Simulation summary

Q: What does r2SCAN give for Sn_Al in intermetallic ScAl (Pm-3m)?
A: The QTAIM atomic charge q(Sn) is -1.69 e, the μ(Sn) is 0 Bohr magnetons, the Ω_rel is 6.8 Å³, the minimum Sn-Sc distance is 2.96 Å and the minimum Sn-Al distance is 3.41 Å.

Task: estimate the r2SCAN result for a single interstitial Sn atom in a-Ta40W35Si25 (initially placed in the largest voids and relaxed, averaged over sites) (remark: a learned potential made the glass).
Answer: Bader partial charge of tin at the transition state of the lowest-activation-energy hop -0.35 e, V_Bader(Sn) at the lowest-barrier saddle point 19.4 Å³, μ(Sn) at the saddle point, lowest-barrier hop 0 Bohr magnetons and first-neighbor distance of Sn at the saddle of the hop with the lowest activation energy 2.58 Å

Q: What does r2SCAN give for Sn interstitial migration in IrO2 (iridium dioxide) (P42/mnm)?
A: The Q_Bader(Sn), lowest-energy state is 2.59 e, the magnetic moment of Sn in the lowest-energy state is 0 Bohr magnetons, the relaxation volume in the lowest-energy state is 18.0 Å³ and the nearest tin-oxygen separation in the lowest-energy state is 1.96 Å.

Q: What does r2SCAN give for Mg on Ga's site next to Sn on Ga's site in zinc-blende GaAs (F-43m) (charge 0, atom: Sn with 4 As at 2.57 to 2.61 Å, part of the defect)?
A: The ground-state partial charge on tin from Bader analysis is 0.81 e.

Q: What does r2SCAN give for Sn migration by the interstitial mechanism in HfC (Fm-3m)?
A: The Q_Bader(Sn), lowest-energy state is -0.47 e, the magnetic moment of Sn in the lowest-energy state is 0 Bohr magnetons, the relaxation volume in the lowest-energy state is 26.8 Å³, the nearest tin-carbon separation in the lowest-energy state is 2.19 Å and the nearest tin-hafnium separation in the lowest-energy state is 2.57 Å.

Q: What does r2SCAN give for one extra Sn atom in NiSi2 (nickel disilicide) (Fm-3m) (on a Si site, having kicked out the Si atom)?
A: The QTAIM atomic charge q(Sn) is 0.56 e, the μ(Sn) is 0 Bohr magnetons, the Ω_rel is 30.1 Å³, the minimum Sn-Ni distance is 2.49 Å and the minimum Sn-Si distance is 2.76 Å.

Q: What does r2SCAN give for the N_O-V_O complex in α-stannous oxide (P4/nmm) (q = +1)?
A: The average Bader charge of 2 Sn atoms 5.6 Å from the defect center is 1.31 e.

Q: What does r2SCAN give for Sn interstitial migration in WC (tungsten monocarbide) (P-6m2)?
A: The Q_B(Sn, TS) from Bader charge analysis is 0.45 e, the local magnetic moment on Sn in the transition state is 0 Bohr magnetons, the saddle-point relaxation volume is 26.1 Å³, the shortest Sn-C interatomic distance at the saddle point is 2.01 Å and the shortest Sn-W interatomic distance at the saddle point is 2.38 Å.